DFT results

Q: What does PET-OMat-S (machine-learned potential) give for monoclinic Ni2Pd2SiGe3 in Pm, no. 6 (1 + 1 superlattice)?
A: The volume is 14.8 Å³/atom.

Q: What does LDA give for a two-dimensional (2D) nanosheet of nickel(II) bromide (two layers, turned 180°, Br over a deeper Br)?
A: The electron affinity is 5.56 eV.